{"compound": "gaseous ScCl3(thf)", "system": "name: trichloro(tetrahydrofuran)scandium", "method": "ωB97X-D3(BJ)", "minimum center–ligand bond length r(Sc–Cl) [Å]": 2.298, "longest centre–ligand distance r_max(Sc–Cl) [Å]": 2.309, "Sc–O distance [Å]": 2.103, "min ∠Cl-Sc-Cl [degrees]": 116, "largest angle subtended at Sc by two Cl atoms [degrees]": 120, "smallest ∠(Cl–Sc–O) [degrees]": 96}